{"compound": "Br₃GeRb", "space_group": "Pna2₁, no. 33", "method": "r2SCAN+rVV10", "shear modulus G [GPa]": 7, "elastic modulus [GPa]": 17}
{"compound": "AgF₆Pb", "space_group": "P1̄, no. 2", "method": "DFT (r2SCAN)", "shear modulus G [GPa]": 12, "elastic modulus [GPa]": 31}